First-principles data

[HSE06 on r²SCAN+rVV10 geometries] M-phase (P21/c) ZrO2 (100) film with 6 layers of metal ions and vacuum on both sides, 28 Å² surface cell, 2 H2O added to each of the top and bottom faces (remark: the same calculation in r2SCAN+rVV10 missed its lab check): surface energy γ (mean of both faces, relative to the crystal and free H2O at 0 K) = -0.02 J/m^2, integral adsorption energy per H2O, starting from the uncovered film (negative for exothermic uptake) = -1.423 eV
[LAK on r²SCAN geometries] amorphous gallium-zinc oxide (1:1 Ga:Zn), O atom (bonded to 2 Ga and 1 Zn; 2.99 Å from the defect) at an O vacancy (charge 0; the missing O was bonded to 2 Ga and 1 Zn; nearest metals Zn at 1.6 Å, Ga at 1.6 Å, Ga at 2.7 Å, Zn at 3.7 Å and Ga at 3.7 Å) (remark: such values missed their lab check; a learned potential made the glass): ¹⁷O quadrupolar coupling constant C_Q = 5.55 MHz